Simulation summary

bilayer of SnSSe (S-Sn-Se from the bottom) on GaSe with its upper layer shifted 1/6 of the cell's long diagonal from AbbA AbC stacking, planes lettered upward from the bottom, anions in caps, common lattice by strain, AbbA BcA registry at 1/3 by r2SCAN+rVV10 (remark: not checked against measurements) => energy relative to AbbA BcA stacking 49.03 meV per unit cell, interlayer spacing between the facing atomic planes 3.560 Å, electrostatic potential step (vacuum above minus below) 256.8 mV
bilayer of PtSSe (Se-Pt-S from the bottom) on GaS in AbbA AbC stacking, atomic planes listed from the bottom, A/B/C for anions, layers strained to share one in-plane unit cell by r2SCAN+rVV10 (remark: not checked against measurements) => energy relative to AbbA BcA stacking 65.13 meV per unit cell, interlayer spacing between the facing atomic planes 3.862 Å, electrostatic potential step (vacuum above minus below) -778.9 mV
parallel bilayer of CdI2-type ZnBr2 on GaSe midway between AbbA BcA and AbbA CaB stacking, atomic planes listed from the bottom, A/B/C for anions, layers strained to share one in-plane unit cell by LDA (remark: not checked against measurements) => energy relative to AbbA BcA stacking 12.93 meV per unit cell, interlayer spacing between the facing atomic planes 3.262 Å, electrostatic potential step (vacuum above minus below) 85.3 mV